First-principles data

Compound	Space group	System	Functional	Mean width of the phonons, as a share of their frequency, at 300 K by the Boltzmann equation in r2SCAN, with one element's mass changed [%]	Share of the lattice thermal conductivity that is tunnelling between modes at 300 K by the Boltzmann equation in r2SCAN, with one element's mass changed [%]	Share of the heat-carrying phonons' scattering that is by four-phonon collisions at 300 K by the Boltzmann equation in r2SCAN, with one element's mass changed [%]	Free path beyond which half of the heat is carried at 300 K by the Boltzmann equation in r2SCAN, with one element's mass changed [nm]
Ga2PbTe	I-42d, #122	temperature: 300, mass of: Ga, mass: 114.8	Boltzmann equation in r²SCAN+rVV10, with Ga's mass set to 114.8	1.53	2.31	22.4	97.1
ZnMnGa4S8	P-4	temperature: 300, mass of: S, mass: 79.0	Boltzmann equation in r²SCAN+rVV10, with S's mass set to 79	0.70	1.00	8.0	102.8